DFT results

pair of bare Mo(110) and, as its reference, amorphous TiO2 with 4.1 OH/nm², initial uptake of MoO2Br2 with no inhibitor, P_prec = 10 Pa by transition-state theory on optB88-vdW//r2SCAN+rVV10 (no better than guessing on published processes) (remark: r2SCAN+rVV10 missed its lab check on sticking probabilities; first steps on ideal surfaces, not a film's selectivity; one patch of a glass that a learned potential made; this approach missed its lab check on selectivity; uptake on Mo(110) may be too high; uptake on TiO2 may be too high) → base-10 logarithm of the uptake rate on Mo(110) relative to TiO2 at 250 °C 0.0, base-10 logarithm of the uptake rate on Mo(110) relative to TiO2 at 400 °C 0.1, base-10 logarithm of the uptake rate on Mo(110) relative to TiO2 at 550 °C 0.6